First-principles data

Na₃PdBr₆ in R-3 was studied in r2SCAN+rVV10, where its formation energy equals -1.15 eV/atom. Within r2SCAN+rVV10, (NH4)2Cd3(SO4)3(OH)2·2H2O in Cmc21 is found to have a formation energy of -1.20 eV/atom. KPb₂ in P6₃/mmc was studied in r²SCAN, where its formation energy equals -0.27 eV/atom. Within r²SCAN, NiRuIn2 in P4/mmm is found to have a formation energy of -0.09 eV/atom. Within r²SCAN, Sc2TiSi2 in P4/mbm is found to have a formation energy of -0.77 eV/atom. Within r2SCAN+rVV10, LiSrGdSe3 in C2/m is found to have a formation energy of -2.07 eV/atom. Sr2Ni4Ga3Si in P-4m2 was studied in r²SCAN, where its formation energy equals -0.40 eV/atom. Within r2SCAN+rVV10, Sn₇Te₁₀ in R-3m is found to have a formation energy of -0.24 eV/atom.